First-principles data

According to r2SCAN+rVV10, PdBaAs in P2₁3, No. 198 has a 11 component of the elastic stiffness tensor in Voigt notation of 83.9 GPa, a 12 component of the elastic stiffness tensor in Voigt notation of 60.4 GPa and a 44 component of the elastic stiffness tensor in Voigt notation of 29.2 GPa.